First-principles data

With r2SCAN meta-GGA, we obtain for orthorhombic Ti2HfC (Cmmm, orthorhombic) a ΔHf of -0.5 eV per atom.
With PET-MAD-S 1.6 (machine-learned potential), we obtain for tetragonal PdRuTi4 (P4/mmm, tetragonal) a ΔHf of -0.5 eV per atom.
With HSE06 hybrid DFT, we obtain for Sc2CdIn (Fm-3m) a ΔHf of -0.4 eV per atom.
With PET-OMat-S (machine-learned potential), we obtain for tetragonal TiZr4NbN6 (P4mm, tetragonal) a ΔHf of -1.6 eV per atom.
With SevenNet-l3i5 (machine-learned potential), we obtain for monoclinic GeSe2O6 (P21/c, monoclinic) a ΔHf of -1.0 eV per atom.
Calculations on monoclinic AlTlPAs (Cm, monoclinic) with DFT (PBEsol) yield a ΔHf of -0.1 eV per atom.
Calculations on rhombohedral Al5Ga2As2Sb5 (R3m, rhombohedral) with r2SCAN meta-GGA yield a ΔHf of -0.3 eV per atom.
With RPA@r2SCAN, we obtain for monoclinic AgCu3Ni (Cm, monoclinic) a ΔHf of 0.1 eV per atom.